{"compound": "orthorhombic magnesium aluminum oxide (MgAl2O4)", "space_group": "Cmcm, orthorhombic", "system": "Rh_Al, 1/12 substitution", "method": "HISS", "calculated largest Eg near the Fermi energy [eV]": 5.526, "calculated electronic gap between occupied and empty levels [eV]": 5.526}
{"compound": "orthorhombic SiAs2", "space_group": "Pbam, orthorhombic", "system": "2D sheet, 2L", "method": "TASK", "calculated lowest direct bandgap [eV]": 1.984}